bcc W | LDA | elastic constant C44: 151.6 GPa | Poisson's ratio (Hill average): 0.296 | longitudinal speed of sound in a polycrystal: 5.283 km/s | transverse speed of sound in a polycrystal: 2.845 km/s | elastic Debye temperature: 379.2 K [measured: C44 152.7 GPa (single crystal, 293 K, ultrasonic), Poisson's ratio 0.28 (bcc), longitudinal speed of sound 5221 m/s (293 K), transverse speed of sound 2.887 km/s (293 K, annealed), Debye temperature 400 K (low-temperature value)]